LAK on r²SCAN geometries predicts that a Zn atom (neighbours O at 1.87, 1.90 and 1.92 Å; nearest metal Ga at 3.15 Å; 2.96 Å from the defect) at an O vacancy (charge +2; the missing O was bonded to 1 In and 2 Zn; nearest metals Zn at 2.2 Å, In at 2.4 Å, Zn at 3.0 Å, Ga at 3.1 Å and Ga at 3.2 Å) in low-density a-InGaZnO4 (ρ = 5.24 g/cm³) (remark: such values missed their lab check; a learned potential made the glass) has a ⁶⁷Zn quadrupole coupling constant (C_Q) of 54.0 MHz and an electric field gradient asymmetry parameter of 0.14.